First-principles data

Cu(acac) adsorbed on Al-terminated θ-CuAl2(001), acac: acetylacetonate by rev-vdW-DF2 (remark: the surface itself rearranges) -> nearest surface Al distance from adsorbate Cu 2.39 Å, nearest surface Al distance from adsorbate O 1.84 Å, nearest surface Al distance from adsorbate C 2.08 Å, longest C-C bond length in the adsorbate 1.52 Å, d_Cu–O of the adsorbed species 2.06 Å, longest C-O bond length in the adsorbate 1.52 Å